{"formula": "Ca8LiPd3", "sg": "P422", "xc": "r²SCAN", "ρ [g/cm3]": 3.066, "average nearest-neighbour interatomic distance [Å]": 3.071, "average distance from the Li site to its 10 nearest neighbors [Å]": 3.263}